First-principles data

We ran r²SCAN on K3V3O14As2 (#157) and found that its total (electronic + ionic) dielectric constant is 14. When Au3Na2KSb2 (#166) is calculated with r²SCAN, the theoretical smallest direct gap is 0.48 eV. When BaRu2P2 (I4/mmm) is calculated with GGA-PBEsol, the electron-phonon resistivity at 300 K is 20 micro-ohm cm. When Lu2ZrSb2 (P4/nmm) is calculated with anisotropic Eliashberg theory in PBEsol, the critical temperature within the anisotropic Migdal–Eliashberg formalism is 0.0 K. When RuNaP (#129) is calculated with phonons alone in PBEsol, at 300 K, the electron mean free path at 300 K is 16.5 nm. We ran r2SCAN+rVV10 on PdSbPo (#29) and found that its enthalpy of formation is -0.3 eV/atom. We ran r²SCAN on PtIr6Rh (#225) and found that its attenuation length at a wavelength of 30.4 nm from time-dependent DFT is 14.2 nm, its attenuation length at a wavelength of 58.4 nm from time-dependent DFT is 3.7 nm, its TDDFT reflectance at 30.4 nm is 2.67 % and its TDDFT reflectance at 58.4 nm is 26.9 %. When ScCl3 (#148) is calculated with r2SCAN+rVV10, the total magnetic moment per atom is 0.0 Bohr magnetons per atom.